DFT results

crystal; case; method; remark; result
elementary step SiH2OC(CF3)(CHC(CF3)(O))* → SiH2* + hfac* over Rh(100); hfac: hexafluoroacetylacetonate; harmonic transition-state theory on rev-vdW-DF2; "this method missed its lab check on barriers; the saddle is mainly another motion than the bond's breaking; a reactant or product has no intact minimum; further bonds break past the saddle"; "log10 k_fwd (s⁻¹) at 200 °C 12.5; log10 k_fwd (s⁻¹) at 300 °C 12.5; log10 k_fwd (s⁻¹) at 400 °C 12.5"
splitting of surface-bound SiCH3 into surface-bound CH3 and one silicon adatom on the cobalt/silicon-terminated (110) face of CoSi2; -; harmonic transition-state theory on r²SCAN+rVV10//rev-vdW-DF2; the same calculation in rev-vdW-DF2 missed its lab check on barriers; "log10 k_fwd (s⁻¹) at 200 °C -7.2; log10 k_fwd (s⁻¹) at 300 °C -3.8; log10 k_fwd (s⁻¹) at 400 °C -1.3; 300 °C reverse rate constant per site at unit coverages, log10(k/s⁻¹) 3.6"
the reaction Mo(CH2CHCH2)Cp(CO)2* → Mo(CH2CHCH2)(CO)2* + (Cp)* on Mo(111); -; harmonic transition-state theory on optB88-vdW//rev-vdW-DF2; "the same calculation in rev-vdW-DF2 missed its lab check on barriers; the barrier may be far too high, as the path may not begin at the reactant's lowest pose; only an estimate, as no saddle converged"; "log10 k_fwd (s⁻¹) at 200 °C 1.0; log10 k_fwd (s⁻¹) at 300 °C 3.3; log10 k_fwd (s⁻¹) at 400 °C 5.0; 300 °C reverse rate constant per site at unit coverages, log10(k/s⁻¹) -6.3; log10 γ at 300 °C, γ = reaction probability per gas-surface collision 0.0"
Ir(cyclo[CCH2CH2CHCHCH2CH2CH])(ethylcyclopentadienyl)* → Ir(ethylcyclopentadienyl)* + cyclo[CCH2CH2CHCHCH2CH2CH]* on the Ir(211) surface; -; harmonic transition-state theory on rev-vdW-DF2; "this method missed its lab check on barriers; an adsorbate's ring lies on the surface, and has nearly left its metal; the saddle has no imaginary mode on a rigid slab"; "log10 k_fwd (s⁻¹) at 200 °C 10.6; log10 k_fwd (s⁻¹) at 300 °C 11.0; log10 k_fwd (s⁻¹) at 400 °C 11.3; 300 °C reverse rate constant per site at unit coverages, log10(k/s⁻¹) 6.9"
CH3OH* → CH3* + OH* on Ru(0001) precovered with 11.8 O atoms/nm²; simulation cell of 1.02 nm² in the surface plane; harmonic transition-state theory on rev-vdW-DF2; "this method missed its lab check on clean surfaces' barriers; the barrier may be too high, as the path starts above the reactants' lowest state"; "log10 k_fwd (s⁻¹) at 200 °C -9.3; log10 k_fwd (s⁻¹) at 300 °C -5.3; log10 k_fwd (s⁻¹) at 400 °C -2.5; 300 °C reverse rate constant per site at unit coverages, log10(k/s⁻¹) -1.8; log10 of the unblocked reaction probability per gas-surface encounter at 300 °C (no blocking by the layer) -16.0"